{"formula": "tetragonal Pd8Se(211)", "sg": "I4/mmm, no. 139", "xc": "DFT (r2SCAN)", "work function [eV]": 4.91}
{"formula": "orthorhombic In2AgI3(010)", "sg": "Pnma, no. 62", "xc": "r2SCAN+rVV10", "surface energy [J/m²]": 0.24}
{"formula": "SrSn2", "sg": "P-3m1", "xc": "r2SCAN+rVV10", "elongation of the equilibrium shape": 1.03, "flatness of the equilibrium shape": 1, "share of the equilibrium shape on its main form of face [%]": 33, "mean surface energy of the equilibrium shape [J/m²]": 0.671, "formation energy of a 5 nm particle [eV per atom]": -0.447, "sphericity of the equilibrium shape": 0.95}
{"formula": "tetragonal Zn8Cu4Sr", "sg": "I4/mmm, no. 139", "xc": "DFT (r2SCAN)", "volume [Å³ per atom]": 14.9}
{"formula": "ScMgNi", "sg": "P-62m", "case": "(21-30) surface, no spin", "xc": "DFT (r2SCAN)", "surface energy [J/m²]": 1.27}
{"formula": "orthorhombic In3SbS2", "sg": "Immm, no. 71", "xc": "RPBE", "remark": "+0.07 eV on another face", "adsorption energy of OH by RPBE [eV]": 0.34}
{"formula": "La3Mg5", "sg": "Cmmm", "case": "interstitial O", "xc": "DFT (r2SCAN)", "binding energy of one added O atom [eV]": 5.59, "volume that one added O atom takes up [Å³]": -21.5, "change of the cell's net moment with one O atom added [μB]": 0.00}
{"formula": "orthorhombic Ga2RhHf", "sg": "Cmcm, no. 63", "xc": "DFT (r2SCAN)", "surface energy of the lowest termination of the easiest face [J/m²]": 1.42}
{"formula": "β-GeTe", "xc": "r2SCAN+rVV10", "density [g/cm³]": 6.33, "energy above competing phases [meV/atom]": 49, "cohesive energy [eV/atom]": 3.30, "lab value": "density = 6.14 g/cm³ (halite); GeTe (R3m): cohesive energy = 589 kJ/mol (heats of formation)"}
{"formula": "rhombohedral Nb2Ti3Sr4O15", "sg": "R-3m, no. 166", "xc": "DFT (r2SCAN)", "computed band gap [eV]": 2.13}
{"formula": "monoclinic Cd2MgTe3(010)", "sg": "Cc, no. 9", "xc": "band alignment in G0W0 (on r2SCAN's bands)", "ionisation energy by G0W0 [eV]": 6.65, "electron affinity by G0W0 [eV]": 4.21, "margin for making hydrogen at pH 7 by G0W0 [eV]": -0.19, "margin for making oxygen at pH 7 by G0W0 [eV]": 1.39, "limiting margin for splitting neutral water by G0W0 at the most stable face [eV]": -0.19}
{"formula": "monoclinic SnZnSbAs", "sg": "Cc, no. 9", "xc": "hybrid DFT (HSE06)", "computed band gap [eV]": 0.52}
{"formula": "rhombohedral IrFe8", "sg": "R-3, no. 148", "xc": "DFT (r2SCAN)", "magnetic moment [μB per atom]": 2.49}
{"formula": "Pr2Pd2Ag", "sg": "P4/mbm", "case": "(201) surface", "xc": "DFT (r2SCAN)", "adsorption energy of OH by r2SCAN [eV]": -2.07, "adsorption energy of OOH by r2SCAN [eV]": 1.18, "adsorption energy of OH less that of OOH by r2SCAN [eV]": -3.245}
{"formula": "orthorhombic Sn3AlLa3", "sg": "Cmcm, no. 63", "xc": "DFT (r2SCAN)", "surface energy of the lowest termination of the easiest face [J/m²]": 0.66}
{"formula": "triclinic HgAu4Pd7(1-21)", "sg": "P-1, no. 2", "xc": "RPBE", "work function [eV]": 5.01}
{"formula": "monoclinic SbTeSe4", "sg": "P2/m, no. 10", "xc": "r2SCAN+D4", "exfoliation energy [meV/Å²]": 18.4, "exfoliation energy without the dispersion term [meV/Å²]": 6.61}
{"formula": "A15 IrTi3(211)", "xc": "r2SCAN+rVV10", "work function [eV]": 3.85}
{"formula": "Cs2Gd2Sb2Se9", "sg": "C2/m", "xc": "hybrid DFT (HSE06)", "computed least direct gap [eV]": 1.70}
{"formula": "rhombohedral Bi2SbTe", "sg": "R-3m, no. 166", "xc": "r2SCAN+rVV10", "bulk modulus [GPa]": 57}
{"formula": "CrV15Si8O56", "sg": "P1", "xc": "DFT (r2SCAN)", "computed band gap [eV]": 0.59}
{"formula": "triclinic Pd8PbSe15O40", "sg": "P1, no. 1", "case": "no spin", "xc": "HSE06+D3", "density [g/cm³]": 5.30}
{"formula": "orthorhombic TiPb15O17", "sg": "Pmm2, no. 25", "xc": "r2SCAN+rVV10", "bulk modulus [GPa]": 39}
{"formula": "monoclinic Mg4Cu8Ge4NTe15", "sg": "Cm, no. 8", "xc": "HSEsol", "density [g/cm³]": 5.60, "energy above competing phases [meV/atom]": 84}
{"formula": "olivine-type Mg2GeSe4", "case": "neutral Vac(Mg) center", "xc": "DFT (r2SCAN)", "change of the net moment by a vacancy [μB]": 0.00}
{"formula": "SmZn12", "sg": "I4/mmm", "case": "(112) surface", "xc": "DFT (r2SCAN)", "surface energy [J/m²]": 1.14}
{"formula": "tetragonal ordered ZnTe0.2S0.8", "sg": "I-4m2, no. 119", "xc": "DFT (r2SCAN)", "electronic permittivity by r2SCAN": 5.98}
{"formula": "tetragonal Sn5SbTe4", "sg": "I4/m, no. 87", "xc": "r2SCAN+rVV10", "volume [Å³ per atom]": 30.8}
{"formula": "cubic IrAsSe", "sg": "P2_13, no. 198", "case": "neutral Vac(Se) center, Se-rich", "xc": "r2SCAN+rVV10", "formation energy [eV]": 4.44}
{"formula": "Ta2VSe2S4", "sg": "C2/m", "xc": "r2SCAN+rVV10", "largest atomic moment [μB]": 1.84, "magnetisation [T]": 0.00, "size of the spin polarisation at Fermi level [%]": 0.00, "lead of parallel spins over the best other order [meV per magnetic atom]": -95}
{"formula": "tetragonal AlRu2Pa", "sg": "P4/mmm, no. 123", "xc": "DFT (r2SCAN)", "formation energy [eV per atom]": -0.69}
{"formula": "monoclinic HgCu2GeSeS3", "sg": "Cm, no. 8", "case": "Mo(Cu) center", "xc": "the study of a defect (r2SCAN, along one configuration coordinate)", "width of the defect's emission band at half its height, at 300 K [eV]": 0.18}